DFT results

According to derived from a search for surface states (r2SCAN), chalcopyrite BeGeAs2 (remark: may differ on a face or cut of like energy) has a share of the crystal's semilocal gap that the face keeps of 50 %.